compound & system & method & remark & result \\
\hline
free-standing (011) slab of monoclinic (P21/c) ZrO₂ with 8 cation layers & 5 H₂O adsorbed on each surface per 38 Å² cell & r²SCAN+rVV10 & the same calculation in HSE06 missed its lab check; some molecules are loosely bound and turn easily; sensitive to the arrangement of H; the k-mesh can miss a band edge & ionisation energy I from bulk E_v (mean of top and bottom faces) 5.86 eV \\
a free-standing (100) film of 6 cation layers cut from non-polar orthorhombic (Pbcn) Hf0.5Zr0.5O2 & indexed on a 4.9 × 5.7 × 5.2 Å cell, Hf and Zr in alternate planes, at +1.5% biaxial strain, bare & r²SCAN+rVV10 & the same calculation in HSE06 missed its lab check; the k-mesh can miss a band edge & ionisation energy I from bulk E_v (mean of top and bottom faces) 7.98 eV \\
free-standing (100) slab of monoclinic (P21/c) HfO₂ with 6 cation layers & 1 O_ads (peroxide)/27 Å² on each face & one-shot HSE06 on r²SCAN+rVV10 orbitals and geometries & not checked against measurements; the k-mesh can miss a band edge & E_vac − E_VBM at the surface with the higher E_vac 8.58 eV; lower of the two faces' vacuum levels minus the valence band edge energy 7.66 eV; higher-vacuum-level-side electron affinity 3.97 eV; EA (lower-vacuum-level face) 3.05 eV; calculated band gap (counting any surface states) 4.61 eV \\